First-principles data

When CuFe3 (space group No. 63) is calculated with PET-OMat-S (machine-learned potential), the compression modulus is 159 GPa.

We ran PET-OMat-S (machine-learned potential) on IrNi2PtW2 (space group No. 99) (fixed W2CoPtNi2 cell) and found that its compression modulus is 327 GPa.

We ran MACE-MPA-0 (machine-learned potential) on MoNiRu2 (space group No. 123) and found that its compression modulus is 288 GPa.

We ran BEEF-vdW on Ba2CoNaN (space group P4/mmm) and found that its compression modulus is 39 GPa.

We ran r2SCAN on MnRhCoGe (space group F-43m) and found that its compression modulus is 196 GPa.

When FIRb (space group No. 139) is calculated with PET-MAD-S 1.6 (machine-learned potential), the compression modulus is 21 GPa.

We ran r2SCAN on Cu3PSSe3 (space group No. 8) and found that its compression modulus is 75 GPa.

We ran PET-MAD-S 1.6+D3(BJ) (machine-learned potential) on BrN3O3Ru (space group No. 186) and found that its compression modulus is 11 GPa.